Calculated properties

We ran r²SCAN on Lu2NiGa (P4/mmm) and found that its E_f is -0.5 eV atom⁻¹. We ran PET-OMat-S (machine-learned potential) on Sc4WMn5 (P4/mmm) and found that its E_f is 0.0 eV atom⁻¹. We ran HSE06 on Nb3Al2 (P4/mbm) (remark: doubtful: it includes the strain energy of another functional's geometry) and found that its E_f is -0.4 eV atom⁻¹. We ran r²SCAN on Ru2CoPt4Al (P4/mmm) (remark: not the ground state) and found that its E_f is -0.2 eV atom⁻¹.